B incorporated on the Ga sublattice next to Sc incorporated on the Ga sublattice (BGa–ScGa) in GaN (charge 0, atom: N with 1 B at 1.61 Å, 2 Ga at 1.98 Å and 1 Sc at 2.10 Å, 1.6 Å from the defect) was studied in DFT-r2SCAN, where its N Bader charge q (ground state) equals -1.81 e and its shift in the QTAIM atomic charge of N from its value in the defect-free crystal equals -0.20 e.
Within r2SCAN on r2SCAN+rVV10 geometries, an N atom (in C7H12HfNO; bonded to 2 C and Hf) of the adsorbed product of the step O-Hf(C5H5)(NMe2)2* + H2O → O-Hf(C5H5)(NMe2)(OH)* + HNMe2 (earlier: HfCp(NMe2)3 binds at O-H and loses NMe2 as HNMe2) on amorphous HfO2 with 6.7 OH per nm² (coverage 0.84 per nm²) (remark: one small patch, and a learned potential made the glass; the product may have lower forms) is found to have a ground-state q_Bader(N) of -1.26 e, a N Bader charge (core-hole state, incl. hole charge) of -1.19 e and a Bader electrons gained by the adsorbate upon core-hole creation (overestimates the charge transfer) of 0.16.
An N atom (bonded to N and O) of intact adsorbed N2O on bare AlN(10-10) (coverage 1.08 per nm²) was studied in r2SCAN on r2SCAN+rVV10 geometries, where its ground-state q_Bader(N) equals 0.17 e.
An N atom (in C6H18N3O3Zr; bonded to 2 C and Zr; one of 3 alike) of the adsorbed product of the step O-Zr(NMe2)3* + O3 → O-Zr(NMe2)2(NMeCH2-OOOH)* (earlier: Zr(NMe2)4 binds at O-H and loses NMe2 as HNMe2) on α-cristobalite SiO2(101) with 4.9 single silanols per nm² (coverage 0.61 per nm²) was studied in r2SCAN on r2SCAN+rVV10 geometries (remark: the product may have lower forms), where its ground-state q_Bader(N) equals -1.34 e, its N Bader charge (core-hole state, incl. hole charge) equals -1.22 e, its Bader electrons gained by the adsorbate upon core-hole creation (overestimates the charge transfer) equals 0.13 and its range of initial-state N 1s core-level shifts among like atoms (max − min) equals 0.20 eV.
C incorporated on the B sublattice next to a N-site vacancy (CB–VN) in h-BN (at the measured lattice, charge -2) was studied in DFT-r2SCAN, where its net Bader charge of one nitrogen atom located 1.4 Å from the centre of the defect equals -2.18 e, its net Bader charge of one nitrogen atom located 1.9 Å from the centre of the defect equals -1.78 e, its Bader charge on a single B atom at 2.0 Å from the defect centre, the lower of 2 distinct values there equals 2.04 e, its net Bader charge of one boron atom located 2.0 Å from the center of the defect, for the higher-valued of 2 kinds of site there equals 2.22 e, its net Bader charge of one boron atom located 2.2 Å from the centre of the defect equals 2.22 e and its net Bader charge of one nitrogen atom located 2.4 Å from the centre of the defect equals -2.23 e.